Calculated properties

At the r2SCAN level, a neutral O vacancy (next to 1 Ta and 1 Ti) in Sr4TaTi3O12 (strontium tantalum titanium oxide) (Im-3m) (40-atom cell) shows an average displacement of first-nearest-neighbor atoms away from the defect site of -0.040 angstrom and a maximum host-atom displacement of 0.058 angstrom.
At the r2SCAN level, a neutral Pd vacancy in PdAu3Al intermetallic (C2/m) (30-atom cell) shows an average displacement of first-nearest-neighbor atoms away from the defect site of -0.046 angstrom and a maximum host-atom displacement of 0.207 angstrom.
According to r2SCAN, a neutral Bi-on-Te antisite defect (6-fold site) in BiTeO4 (Cc) (24-atom cell) has an average displacement of first-nearest-neighbor atoms away from the defect site of 0.160 angstrom and a maximum host-atom displacement of 0.245 angstrom.
According to r2SCAN, a neutral O vacancy (site 2 of 2) in hexagonal BaFeO3 (30-atom cell) has an average displacement of first-nearest-neighbor atoms away from the defect site of 0.219 angstrom and a maximum host-atom displacement of 0.236 angstrom.
At the r²SCAN+rVV10 level, a neutral Mn vacancy in MgMn2Cl6 (magnesium manganese chloride) (C2/m) (36-atom cell) (remark: not the ground state) shows an average displacement of first-nearest-neighbor atoms away from the defect site of 0.093 angstrom and a maximum host-atom displacement of 0.260 angstrom.
At the r2SCAN level, a neutral W vacancy in NbWMoCo5 intermetallic (Amm2) (32-atom cell) (remark: doubtful) shows an average displacement of first-nearest-neighbor atoms away from the defect site of -0.046 angstrom and a maximum host-atom displacement of 0.211 angstrom.
According to r2SCAN, a neutral Rh vacancy in a sheet of RhGaSe3 (rhodium gallium selenide) (20-atom cell) (remark: doubtful: the cell, or its vacuum, may be too small for this result) has an average displacement of first-nearest-neighbor atoms away from the defect site of 0.144 angstrom and a maximum host-atom displacement of 0.707 angstrom.
According to r2SCAN, a neutral Na-on-Li antisite defect in ordered Na0.5Li0.5BeP (P-3m1) (54-atom cell) has an average displacement of first-nearest-neighbor atoms away from the defect site of 0.061 angstrom and a maximum host-atom displacement of 0.084 angstrom.
At the r2SCAN level, a neutral Zr vacancy in ZrNi4P2 (zirconium nickel phosphide) (P4_2/mnm) (28-atom cell) shows an average displacement of first-nearest-neighbor atoms away from the defect site of -0.017 angstrom and a maximum host-atom displacement of 0.096 angstrom.
At the HSE06 level, a neutral La vacancy in La2MoO6 (lanthanum molybdenum oxide) (P2_1/c) (36-atom cell) shows an average displacement of first-nearest-neighbor atoms away from the defect site of 0.244 angstrom and a maximum host-atom displacement of 1.147 angstrom.
At the r2SCAN level, a neutral Al-on-P antisite defect (site 2 of 5) in AlB6P5As2 (Cm) (42-atom cell) shows an average displacement of first-nearest-neighbor atoms away from the defect site of 0.155 angstrom and a maximum host-atom displacement of 0.404 angstrom.
At the r2SCAN level, a neutral Ta vacancy in TaNb2W4Mo intermetallic (Pmmm) (32-atom cell) shows an average displacement of first-nearest-neighbor atoms away from the defect site of -0.071 angstrom and a maximum host-atom displacement of 0.100 angstrom.